According to DFT-PBEsol, Si3Ge3N8 (space group #9) (+5.4% shear strain between [001] and [010]) (remark: doubtful) has a harmonic average of the effective mass of holes over crystal directions of 1.490 m0. At the DFT-PBE level, CaHfO2 (calcium hafnium oxide) (space group #160) shows a harmonic average of the effective mass of holes over crystal directions of 1.294 m0. At the GFN1-xTB (tight binding) level, titanium dioxide-B (+2.4% uniaxial strain along [010]) (remark: doubtful) shows a harmonic average of the effective mass of holes over crystal directions of 4.211 m0. In experiments on unstrained TiO2 (anatase, I41/amd), the hole mass is 0.8 m_e (298 K). According to DFT-PBE, cubic aluminum antimonide (+3% biaxial strain in the (110) plane, other dimensions held) has a harmonic average of the effective mass of holes over crystal directions of 0.123 m0, a ΔE vs. the undeformed cell of 19.31 meV atom⁻¹ and a ⟨σ∥⟩ (tension positive) of 3.169 GPa. When unstrained AlSb (F-43m) is measured, the hole mass is 0.4 m_e. At the DFT-PBE level, AlBiSc2O6 (space group R32) shows a harmonic average of the effective mass of holes over crystal directions of 3.734 m0. At the DFT-PBEsol level, Pb4HfZrSn2O12 (space group #38) shows a harmonic average of the effective mass of holes over crystal directions of 0.639 m0. At the DFT-r2SCAN level, AgHgAsS3 (space group Cc) (-4.5% biaxial strain in the (001) plane) shows a harmonic average of the effective mass of holes over crystal directions of 1.065 m0, a ΔE vs. the undeformed cell of 20.31 meV atom⁻¹ and a ⟨σ∥⟩ (tension positive) of -3.076 GPa. At the DFT (LDA) level, InSc5N6 (indium scandium nitride) (space group #187) shows a harmonic average of the effective mass of holes over crystal directions of 0.300 m0.